Calculated properties

At the PET-OMat-S (machine-learned potential) level, the Au-Sn compound Au₂Sn in Fm-3m shows an E_f of -0.06 eV per atom.
At the HISS level, the molybdenum cobalt nickel silicide Mo₃Co₂NiSi₃ in P3m1 (uniaxially strained by +2% along [1-100]) shows a DOS near EF (about ±0.2 eV) of 0.437 states/eV per atom, a total energy per atom referenced to zero strain of 2.685 meV/atom and a uniaxial stress (tension positive) of 2.791 GPa.
According to HSE06, Li₂CuSbS₄ in Pc (under biaxial strain of +1% in the (001) plane) has a calculated minimum direct band gap of 2.099 eV and a median energy of optical transitions of 6.619 eV.
According to MACE-MPA-0 (machine-learned potential), the chromium vanadium niobium nitride Cr₂VNb₂N₅ in P-1 (P-1 ordering) has a K0 of 240 GPa.